DFT results

Task: estimate the SevenNet-l3i5 (machine-learned potential) result for orthorhombic Pt₃AgCu₄ (Pmm2, no. 25).
Answer: formation energy per atom -0.09 eV per atom

Q: What does SG4 give for the (110) surface of HfTaC2 (P4/nmm) (6.8 Å film) (remark: doubtful: it includes the strain energy of another functional's geometry)?
A: The surface energy per unit area is 1.88 J m-2.

Task: estimate the TM result for a thin (11-20)-oriented layer of LaAgPb (t ≈ 7 Å, outermost Ag atoms replaced with Au) (remark: doubtful).
Answer: density of states N(E) averaged over approximately EF ± 0.2 eV 0.562 states/eV per atom

Task: estimate the r2SCAN+rVV10+SOC result for a two-dimensional (2D) nanosheet of monoclinic Zr₂SSeTe₂ (Pm, no. 6) (thickness of 2 layers).
Answer: theoretical band-gap energy 0.00 eV

Q: What does HSE06 give for Ta substituting for Y in ThSi2-type YSi2 (I41/amd) (25% Ta)?
A: The density of states N(E) averaged over approximately EF ± 0.4 eV is 0.299 states/eV per atom.

Task: estimate the r2SCAN+rVV10 result for hexagonal HfMn₅O₆ (P-6, no. 174) (remark: not the ground state).
Answer: volume per atom 11.7 A^3/atom

Q: What does rev-vdW-DF2 give for In_Bi in rhombohedral Pt₂BiSe₃ (R-3m, no. 166) (1/4 substitution)?
A: The density of states N(E) averaged over approximately EF ± 0.4 eV is 0.386 states/eV per atom.

Task: estimate the r2SCAN result for SrCa2In2Ge (Cmcm).
Answer: lattice parameter a 4.581 Å, b-axis length 11.78 Å and lattice parameter c 13.54 Å

Q: What does TASK give for the (100) surface of MgH2OCl2 (Pnma) (4.4 Å film)?
A: The IP is 7.75 eV.

Task: estimate the LDA result for the (100) facet of tetragonal MgTaGe (P4/nmm, no. 129) (slab thickness = 11.9 Å).
Answer: work function φ 4.38 eV

Q: What does r2SCAN give for Ru_Fe in cubic ZrFeZn₄ (F-43m, no. 216) (1/4 substitution)?
A: The theoretical largest gap near EF is 0.385 eV and the theoretical gap between the highest occupied and lowest unoccupied levels is 0.385 eV.

Q: What does LDA give for Fe substituting for V (site 1 of 3) in TaV3Ga2C2 (P3m1) (16.7% Fe)?
A: The density of states N(E) averaged over approximately EF ± 0.4 eV is 0.569 states/eV per atom, the spin polarisation of the electronic states near the Fermi level is -11.81 % and the maximum spin magnetic moment on a single atom is 1.482 μ_B.

Task: estimate the HSE06+D3(BJ) result for a two-dimensional (2D) nanosheet of monoclinic HfNb₂Se₆ (C2/m, no. 12) (thickness of 2 layers).
Answer: theoretical band-gap energy 0.00 eV

Q: What does SevenNet-0 (machine-learned potential) give for trigonal Li₃SmBi₂ (P-3m1, no. 164)?
A: The formation energy per atom is -0.69 eV per atom.

Task: estimate the HSE06 result for Mg_Zn in cubic AuZnGe (F-43m, no. 216) (1/8 substitution).
Answer: density of states N(E) averaged over approximately EF ± 0.4 eV 0.247 states/eV per atom

Task: estimate the PET-MAD-S 1.6 (machine-learned potential) result for cubic NaLi₃Ca₄Tl₄Sn₄ (P-43m, no. 215).
Answer: highest Γ-point phonon frequency of the simulation cell 233.0 cm⁻¹ and mixing energy relative to NaCaTlSn and LiCaTlSn in the F-43m structure -0.017 meV/atom

Q: What does r2SCAN+D4 give for S_Se (site 4 of 6) in monoclinic BiSb₃Se₆ (P2₁/m, no. 11) (1/24 substitution) (remark: doubtful: it includes the strain energy of another functional's geometry)?
A: The substitutional energy is -0.17 eV.

Q: What does r2SCAN give for the (010) surface of Pb3SSe2 (C2/c) (12.8 Å film)?
A: The CBM depth below vacuum is 3.43 eV.

Q: What does MACE-MPA-0 (machine-learned potential) give for orthorhombic GdNi₄Si (Cmmm, no. 65)?
A: The bulk elastic modulus is 154 GPa.

Task: estimate the PBEsol result for hexagonal CsGdS₂ (P6₃/mmc, no. 194).
Answer: maximum spin magnetic moment on a single atom 6.928 μ_B

Q: What does PBEsol give for hexagonal HfAu₂Al (P6₃/mmc, no. 194)?
A: The density of states N(E) averaged over approximately EF ± 0.2 eV is 0.433 states/eV per atom, the VRH shear modulus G is 55.99 GPa, the Hill-averaged Young's modulus is 150.2 GPa, the elastic stiffness constant C11 is 229.3 GPa, the elastic stiffness constant C12 is 132.6 GPa and the elastic stiffness constant C13 is 111.2 GPa.

Task: estimate the r2SCAN result for a neutral Ti vacancy in TiCo2Ni (P4/mmm) (32-atom cell) (remark: doubtful).
Answer: density of states N(E) averaged over approximately EF ± 0.4 eV 0.599 states/eV per atom, spin polarisation of the electronic states near the Fermi level -82.84 %, net spin magnetisation per cell 18 μ_B and maximum spin magnetic moment on a single atom 1.607 μ_B

Task: estimate the GAM result for orthorhombic CuHgSI (Pna2₁, no. 33) (remark: doubtful: it includes the strain energy of another functional's geometry).
Answer: formation energy per atom -0.13 eV per atom

Task: estimate the HSE12s result for tetragonal Ga₂S₂Te (I4₁md, no. 109).
Answer: theoretical largest gap near EF 3.039 eV and theoretical gap between the highest occupied and lowest unoccupied levels 3.039 eV